Simulation summary

- TiOF2·2H2O (space group P21, No. 4): r2SCAN+rVV10 crystal density 2.76 g/cc, energy relative to competing phases 67 meV atom⁻¹, atomization energy per atom 4.45 eV atom⁻¹
- Nb-Ir-Sn compound Nb6IrSn (space group Pm-3, No. 200): r²SCAN E_f -0.3 eV atom⁻¹
- Ni6GaTe8Br3 (space group P-3m1, No. 164): r2SCAN+rVV10 (remark: the magnetic order is undecided) total magnetic moment per atom 0.1 μ_B/atom
- NaLaZr2O6 (space group Pmc21): HSE theoretical E_g (direct) 5.84 eV
- nickel silicide Ni7Si (space group P4/mmm, No. 123): r²SCAN (remark: the magnetic order is undecided) total magnetic moment per atom 0.4 μ_B/atom
- Pb2Sc5Zr2N6 (space group P63/mmc): r2SCAN+rVV10 energy relative to competing phases 77 meV atom⁻¹
- Sc-Ir-Ga compound Sc4IrGa12 (space group Im-3m, No. 229): r²SCAN E_f -0.6 eV atom⁻¹
- Ta2Ni5Pd (space group P4/mmm): GGA-PBEsol total magnetic moment per atom 0.0 μ_B/atom